Computed values

Ge(100) slab with S surface coverage of 3.1 atoms per square nanometre, built from the bare p(2×2) surface with buckled dimers (A = 1.28 nm² per surface cell) was studied in r2SCAN+rVV10 (remark: a rebuilt layer, which a real surface needn't reach; from a provisional projection), where its mean ICOHP of the intact back bonds to Ge before the modification (surface Ge bonded to 2 S of the added atoms) equals -4.96 eV and its mean ICOHP of the intact back bonds to Ge after the modification (surface Ge bonded to 2 S of the added atoms) equals -5.18 eV.